## gaseous BCl(NEt2), name: chloro(diethylamido)boron
binary-encounter-Bethe (BEB) theory on G0W0 levels//ωB97X-D3(BJ) results
remark: not checked against measurements
E(σ_max) for electron-impact ionization: 72 eV

## gaseous GeH2FCl, name: chlorofluorogermane
binary-encounter-Bethe (BEB) theory on G0W0 levels//ωB97X-D3(BJ) results
remark: not checked against measurements
E(σ_max) for electron-impact ionization: 78 eV

## gaseous Te(OiPr)2, name: diisopropoxotellurium
binary-encounter-Bethe (BEB) theory on Hartree-Fock orbitals with an ωB97M-V threshold results
remark: not checked against measurements
E(σ_max) for electron-impact ionization: 76 eV

## gaseous GeHMeCl2, name: dichloro(methyl)germane
binary-encounter-Bethe (BEB) theory on G0W0 levels//ωB97X-D3(BJ) results
remark: not checked against measurements
E(σ_max) for electron-impact ionization: 67 eV